- SnSb2Te4 in No. 12: LDA computed bandgap energy 0.19 eV
- Ti3Cu4Si2 in No. 189: PET-MAD-S 1.6 (machine-learned potential) B0 146 GPa
- Ba2TaN3 in No. 15: r2SCAN E_f -1.32 eV per atom
- TiCu2Al in Fm-3m, Co substituting for Al, 1 in 8: r2SCAN ΔE_sub 1.20 eV
- NaTaBr6 in No. 12, atomically thin sheet, 1-layer-thick film: HSE06+D3 (remark: doubtful) electron effective mass 1.65 m_e
- PtPd2Au (11-20) in No. 166, 11.1-Å-thick slab: HSE12s computed bandgap energy 0.00 eV
- Sc2InGaO6 in R3, neutral In vacancy, 40-atom cell: r2SCAN avg. 1NN radial relaxation around the defect (+ outward, − inward) 0.177 Å, maximum change in position of a host atom 0.288 Å
- Zr6GaBi2 in No. 189, neutral zirconium vacancy (V_Zr) (12-fold site), 27-site supercell: HSE06 N(E) within ~0.4 eV of EF 0.523 states/eV per atom
- TaMoO4 (100) in No. 109, 3.4-Å-thick slab: mBEEF vacuum work function 5.59 eV
- trirutile-type MgBi2O6: LDA (remark: doubtful: the k-points may have missed a band edge, or a crossing of bands) computed occupied-unoccupied gap 0.030 eV
- Mg2SeI2 in No. 164, atomically thin sheet, 2-layer stack: rVV10 computed bandgap energy 2.39 eV
- Ta3W4Cr in P4/mmm, (110) surface, 8.9 Å film: PET-OMat-S (machine-learned potential) surface formation energy 2.77 J/m²
- SnGe3Si in No. 8, germanium-site arsenic (As_Ge) (site 4 of 6), 1 of 18 replaced: HSE06 (remark: doubtful: it includes the strain energy of another functional's geometry) ΔE_sub 0.76 eV
- Sr3Cu2Sn4 in No. 12: PBEsol N(E) within ~0.2 eV of EF 0.505 states/eV per atom
- Ti13Ni2 in No. 2: LDA computed bandgap energy 0.00 eV
- Cd2HgTe3 (010) in No. 9, 20.7-Å-thick slab: HISS E_vac − E_CBM 4.20 eV
- Zr2AlN (11-20) in No. 166, 8.0-Å-thick slab: PET-OMAD-S (machine-learned potential) surface formation energy 2.01 J/m²
- La2BiSn3O6Br3 in No. 8: PBEsol reciprocal of the direction-averaged inverse hole effective mass 1.149 m_e, energy relative to the composition-weighted average of LaSnO2Br and BiSnO2Br in their Fmm2 forms -3.709 meV atom⁻¹
- HfNb5Mn4Ru2 in No. 44, middle pair: HSE06 N(E) within ~0.4 eV of EF 0.274 states/eV per atom
- BiSbOS2 in Cmme, As substituting for S (4-fold site), 1 in 12: HSE06+D3(BJ) (remark: doubtful) cell spin magnetic moment 0.111 Bohr magnetons, maximum spin magnetic moment on a single atom 0.026 Bohr magnetons
- melilite-type Ba2CuGe2O7 (100), 4.2-Å-thick slab: PBEsol magnetic moment 0.08 μB per atom
- BiInSb6Te12 in No. 1, neutral antimony vacancy (V_Sb) (site 1 of 6), supercell size: 40 atoms, reference: pure elements: PET-OMAD-S+D3(BJ) (machine-learned potential) formation energy E_f 1.26 eV
- CaY2Se4 in No. 10, selenium-site phosphorus (P_Se) (5-fold site), 1 of 16 replaced: PBEsol (remark: doubtful) cell spin magnetic moment 0.167 Bohr magnetons, maximum spin magnetic moment on a single atom 0.068 Bohr magnetons
- BiIn2SbTe6, neutral indium-on-tellurium antisite (In_Te) (site 4 of 6) in a sheet, supercell size: 20 atoms, reference: pure elements: r2SCAN+rVV10 formation energy E_f 1.67 eV